We ran DFT-HSE06 on LaOH (space group R-3m) and found that its V/N is 15.6 A^3/atom.

When Ca2AlGaSb2O10 (space group C2) is calculated with MACE-MPA-0 (machine-learned potential), the lowest zone-center optical phonon frequency (negative if imaginary) is 63.29 cm-1.